With DFT (r2SCAN), we obtain for tetragonal Li2HfPd2Ag [P4/mmm] a formation energy of -0.48 eV/atom.